sarcopside-type Ni3P2O8 [P2_1/c] was studied in r2SCAN+U, where its formation energy equals -2.00 eV atom⁻¹.
corundum-type In2S3 was studied in r2SCAN, where its ρ_calc equals 4.85 g/cm3, its ΔE vs. competing phases equals 21 meV/atom and its cohesive energy (E_coh) equals 3.48 eV atom⁻¹. In the lab, In2S3 (I41/amd) shows a cohesive energy of 3.45 eV per atom (heats of formation). In the lab, In2S3 (β, I41/amd) shows a density of 4.61 g/cm³.
Within r2SCAN, the (112) surface of V6Mo5Ir [Immm] is found to have a work function of 4.12 eV.
MgAl2GeN4 [Pmn21] was studied in HSE06, where its calculated E_gap equals 4.85 eV.
Within PBE0, geikielite (TiMgO3) [R-3] is found to have a net spin moment of 0.00 μ_B/atom.
Within r2SCAN, orthorhombic Mg5Ag2 intermetallic [Ibam] is found to have a shear modulus G of 15 GPa and a Young's modulus of 42 GPa.
Within PBEsol, cubic TiNi2 intermetallic [Fd-3m] is found to have a net spin moment of 0.00 μ_B/atom.
Within HSE06, trigonal KGeIO6 [P312] is found to have a calculated smallest direct band-gap energy E_g,dir of 4.90 eV, a ρ_calc of 4.18 g/cm3 and a ΔE vs. competing phases of 7 meV/atom.
monoclinic CsAsF4 [P2_1] was studied in r2SCAN, where its shear modulus G equals 6 GPa and its Young's modulus equals 15 GPa.
LiZnGaSe3 [Cm] was studied in r2SCAN+rVV10, where its K_0 equals 48 GPa.
triclinic titanium tantalum oxide TiTa2O6 [P-1] was studied in r2SCAN, where its formation energy equals -3.04 eV atom⁻¹.
Within r2SCAN+rVV10, Th4C3 [R-3m] is found to have an average volume per atom of 21.7 Å³/atom.
orthorhombic Ag3PSe4 [Pmn2_1] was studied in r2SCAN, where its net spin moment equals 0.00 μ_B/atom.
3R beta-CuSCN [R3m] was studied in r2SCAN+rVV10, where its net spin moment equals 0.00 μ_B/atom.
orthorhombic BiSbTe3 [Pnma] was studied in r2SCAN with spin-orbit coupling, where its E_inv (r2SCAN, negative for inverted bands) equals 0.51 eV.
Within r2SCAN, LaNd3Ga4O12 [Pm] is found to have a ρ_calc of 7.44 g/cm3 and a ΔE vs. competing phases of 2 meV/atom.
Within r2SCAN, Sr3Ru2O7 [I4/mmm] is found to have a minimum principal-axis plasma energy ħω_p,min of 0.19 eV, a middle principal plasma frequency normalised by the highest of 1, a solar absorptance α_s (flat surface) of 64 %, a T_vis (daylight, 10 nm thick film) of 92 %, a plasmonic quality factor −ε_1/ε_2 at 633 nm of 0.00 and an optical reflectivity at a wavelength of 633 nm of 7 %.
Ca3Cu8Sn4 [P63mc] was studied in r2SCAN, where its ρ_calc equals 6.67 g/cm3, its ΔE vs. competing phases equals 5 meV/atom, its cohesive energy (E_coh) equals 3.67 eV atom⁻¹ and its density of states at the Fermi energy equals 0.37 per eV per atom.
tetragonal Y4P3Se [I4/mmm] was studied in r2SCAN, where its calculated E_gap equals 0.00 eV.
Within r2SCAN, triclinic LiMnPO5H [P-1] is found to have a K_0 of 97 GPa.
Within an independent-particle absorption spectrum (r2SCAN, shifted to HSE06's gap), orthorhombic As4Te3S3 [Pmc2_1] is found to have a calculated absorption onset relative to the band gap of 0.04 eV, a Δn(589 nm) of 0.687 and a RI at 589 nm of 5.14.
hexagonal magnesium ruthenium germanide Mg2RuGe [P6_3/mmc] was studied in r2SCAN+rVV10, where its ρ_calc equals 5.34 g/cm3, its ΔE vs. competing phases equals 46 meV/atom, its cohesive energy (E_coh) equals 3.84 eV atom⁻¹ and its density of states at the Fermi energy equals 0.53 per eV per atom.
Within r2SCAN+rVV10, NbFeSb [F-43m] (remark: without LO-TO splitting) is found to have a maximum zone-center phonon frequency (no LO-TO splitting) of 270 cm^-1.
Within r2SCAN+rVV10, orthorhombic Na3PO4 [Pmn2_1] is found to have a ρ_calc of 2.54 g/cm3, a ΔE vs. competing phases of 22 meV/atom and a cohesive energy (E_coh) of 4.68 eV atom⁻¹. Measurements on Na3PO4 (P-421c) find a cohesive energy of 3550.7 kJ/mol, or 4.6 eV per atom (enthalpy of atomisation at 298 K).